GaGe₃Ti₂ in Amm2
functional: DFT-r2SCAN
theoretical density: 6.69 g/cc
decomposition energy (negative if stable): 4 meV atom⁻¹
atomization energy per atom: 4.43 eV/atom
electronic DOS g(EF): 0.31 per eV per atom

Y5Hf3N8 in R-3m
functional: DFT-r2SCAN
theoretical density: 8.54 g/cc
decomposition energy (negative if stable): 7 meV atom⁻¹
atomization energy per atom: 6.85 eV/atom
electronic DOS g(EF): 0.20 per eV per atom